First-principles data

When a neutral Ga-on-Sc antisite in Sc2In2GaN5 (Immm) (30-atom cell, from the pure elements) is calculated with GGA-PBEsol, the formation energy is 3.7 eV.

We ran GGA-PBEsol on the point defect V(Zn) (q = 0) in ordered Mg2.5Zn0.5Ga2 (P4/mmm) (40 atoms per supercell, pure elements as reference) (remark: doubtful) and found that its formation energy is 0.2 eV.

When a neutral Zr vacancy (site 3 of 3) in Zr3Nb4N7 (Cm) (42-atom cell, from the pure elements) is calculated with r2SCAN+D3(BJ)-ATM, the formation energy is 2.0 eV.

When the point defect F(i) (q = 0) in LiInRh4O8 (F-43m) (28 atoms per supercell, pure elements as reference) is calculated with SevenNet-0 (machine-learned potential), the formation energy is -1.4 eV.

When the point defect Pd(Pt) (q = 0) in PtPdCu6 (P4/mmm) (32 atoms per supercell, pure elements as reference) is calculated with HSE (remark: doubtful: it includes the strain energy of another functional's geometry), the formation energy is 0.1 eV.

We ran HSE on the point defect V(Al) (q = 0) (next to 4 P) in ordered In0.5Al0.5P0.75As0.25 (Cm) (32 atoms per supercell, pure elements as reference) (remark: doubtful: it includes the strain energy of another functional's geometry) and found that its formation energy is 5.9 eV.

When the point defect In(Cd) (q = 0) in CdIn2Se4 (I-42m) (28 atoms per supercell, pure elements as reference) is calculated with r2SCAN+rVV10, the formation energy is 0.9 eV.

We ran mBEEF on the point defect Ga(Mg) (q = 0) in MgGa2SnO6 (P-3m1) (40 atoms per supercell, pure elements as reference) (remark: doubtful: it includes the strain energy of another functional's geometry) and found that its formation energy is 2.0 eV.

We ran HSE on the point defect V(As) (q = 0) (4-fold site) in La2Ir4CuAs3 (P-4m2) (40 atoms per supercell, pure elements as reference) (remark: doubtful: it includes the strain energy of another functional's geometry) and found that its formation energy is 3.9 eV.

We ran HSE on the point defect H(i) (q = 0) in RuRh2Al3 (P4/mmm) (24 atoms per supercell, pure elements as reference) (remark: doubtful: it includes the strain energy of another functional's geometry) and found that its formation energy is 0.3 eV.

When the point defect Ca(Pt) (q = 0) (12-fold site) in CaPt5Sb (P-1) (42 atoms per supercell, pure elements as reference) is calculated with GGA-PBEsol, the formation energy is -2.1 eV.

We ran BEEF-vdW on the point defect O(i) (q = 0) in ordered Mg0.125Cd0.5Zn0.375O (P3m1) (48 atoms per supercell, pure elements as reference) (remark: doubtful: it includes the strain energy of another functional's geometry) and found that its formation energy is 1.5 eV.

When the point defect V(In) (q = 0) (next to 4 Au, 3 Sb and 3 Sn) in Au4In3SnSb4 (Cm) (36 atoms per supercell, pure elements as reference) is calculated with GGA-PBEsol, the formation energy is 0.3 eV.

We ran GGA-PBEsol on a neutral Zn vacancy (site 2 of 3) in La2Pd3Zn4Al (P-4m2) (30-atom cell, from the pure elements) and found that its formation energy is 1.2 eV.

We ran HSE on a neutral Fe-on-Cr antisite (site 2 of 2) in MgFeCr4O8 (Imm2) (28-atom cell, from the pure elements) (remark: doubtful: it includes the strain energy of another functional's geometry) and found that its formation energy is 2.0 eV.

We ran GGA-PBEsol on the point defect S(Se) (q = 0) (next to 4 Cd) in ordered Cd0.25Zn0.75S0.625Se0.375 (P3m1) (48 atoms per supercell, pure elements as reference) and found that its formation energy is -0.3 eV.